Calculations on YLuV2O8 (I-4) with DFT (PBEsol) yield a mean electron mass of 2.47 m_e.

With r2SCAN meta-GGA, we obtain for Ag2SeI4 (I4/m) a mean electron mass of 0.67 m_e.

Calculations on ordered Cd0.25Mg0.75Te0.25S0.25Se0.5 (Amm2) with MGGAC yield a mean electron mass of 0.26 m_e.

Calculations on ZnLi2SiS4 (Pmn2_1) with DFT (PBEsol) yield a mean electron mass of 0.30 m_e.

With r²SCAN+D3(BJ), we obtain for InAl2GaTeSe3 (Cm) (remark: doubtful) a mean electron mass of 0.40 m_e.

Calculations on Al3BPAsSb2 (Amm2) with HISS yield a mean electron mass of 0.19 m_e.

With DFT-LDA, we obtain for Cd2Mg4S5Se (R3m) a mean electron mass of 0.19 m_e.

Calculations on InGa3BP5 (R3m) with r2SCAN meta-GGA yield a mean electron mass of 0.20 m_e.

Calculations on ordered LiAl0.5Ga0.5I4 (C2) with PBEsol+D3(BJ) (remark: doubtful) yield a mean electron mass of 2.46 m_e.

With vdW-DF-cx, we obtain for Na2MgZrSe4 (P2/m) (remark: doubtful) a mean electron mass of 0.46 m_e.

With r2SCAN meta-GGA, we obtain for MgHfO3 (R-3) a mean electron mass of 2.13 m_e.

With mTASK, we obtain for ScSbO4 (P2_1/c) a mean electron mass of 0.53 m_e.